First-principles data

| Formula | System | Theory | Maximum attractive force on the departing N atom [eV/Å] | Upward displacement of the N atom at maximum force [Å] | Polar ejection angle θ as the N clears the surface [°] | Kinetic energy of N parallel to the surface at the moment of escape [eV] | Ek(slab) when the N gets clear of the surface [eV] | Maximum slab-atom displacement d_max as the N clears the surface [Å] |
|---|---|---|---|---|---|---|---|---|
| molybdenum (110) (clean starting surface, added nitrogen coverage 10.7 nm⁻²) | recoil ejection of N from the surface, kick along the outward normal to the N atom, which has 3 N-Mo bonds to the surface and lies 0.33 Å below the highest atom, 0.84 nm² cell at 0 K, one trajectory after a recoil of 10.2 eV | r2SCAN molecular dynamics | 4.16 | 1.42 | 57 | 1.46 | 0.45 | 0.47 |
| bare tetragonal W2N(001), of the β-Mo2N type | recoil ejection of N from the surface, kick along the outward normal to the N atom, which has 5 N-W bonds to the surface and is outermost, 1.46 nm² cell at 0 K, one trajectory after a recoil of 8.519 eV | r2SCAN molecular dynamics | 4.84 | 1.51 | 0 | 0.00 | 0.23 | 0.10 |